| formula | system | functional | Hirshfeld charge on Sc [e] | charge per NMe2 ligand (Hirshfeld) [e] | Hirshfeld charge on the hydroxyl group [e] |
|---|---|---|---|---|---|
| gaseous Sc(NMe2)2(OH) | name: bis(dimethylamido)(hydroxo)scandium | ωB97X-D3(BJ) | 0.73 | -0.22 | -0.29 |